Computed values

Task: estimate the HSE06 (on a learned potential's structures, which DFT didn't relax again where its forces were small, with any size correction from that potential's own relaxations, and in HSE06's lattice) result for wolframite-type MgMoO4 [P2/c] (remark: here with no correction for the supercell's size).
Answer: V_O diffusion barrier E_mig for transport in all three directions at the HSE06 level 2.44 eV

Q: What does a search for hops corrected in HSE06 (with a learned potential, which alone relaxed some or all structures) give for barium zirconate [I4/mcm, #140] (remark: here with no correction for the supercell's size)?
A: The V_O diffusion barrier E_mig for transport in all three directions at the HSE06 level is 0.66 eV.

Q: What does a search for hops corrected in HSE06 (with a learned potential, which alone relaxed some or all structures) give for Zr2SnO6 [C2/m, #12] (ion: O, by: vacancy, directions: 3) (remark: here with no correction for the supercell's size)?
A: The V_O diffusion barrier E_mig for transport in all three directions at the HSE06 level is 1.43 eV.

Task: estimate the a search for hops corrected in HSE06 (with a learned potential, which alone relaxed some or all structures) result for Ba3Hf2O7 [I4/mmm].
Answer: V_O diffusion barrier E_mig for transport in all three directions at the HSE06 level 2.00 eV